Simulation summary

We ran r2SCAN+rVV10 on the band of the Ge-B stretch of BH2 bonded to Ge (one mode per cell) at the reacting site after the step BH3(g) → BH2* + H* (at neighbouring atoms of two dimers in one row (bare Si and bare Ge)) on silicon (001) (clean, 2x1 reconstruction) (2.4 nm² surface cell) (remark: the product may have lower forms) and found that its harmonic frequency is 572 cm-1 and its harmonic frequency with H replaced by D is 528 cm-1.

We ran DFT-PBEsol on the band of the Hf-O stretch of OH bonded to Hf (mixed with the bend of OH bonded to Hf; the 2nd highest in wavenumber of 3 such; one mode per cell) at the reacting site before the step Hf-O-H* + HfCl4 → Hf-O-HfCl3* + HCl (earlier: HfCl4 binds at O-H and loses Cl as HCl, then H2O replaces the grafted group's Cl with OH, releasing HCl (three times)) on α-cristobalite SiO2(101) with 4.9 single silanols per nm² (1.6 nm² cell) (remark: such values missed their lab check in r2SCAN+rVV10; less sure, as it couples to atoms that were held) and found that its harmonic frequency is 618 cm-1.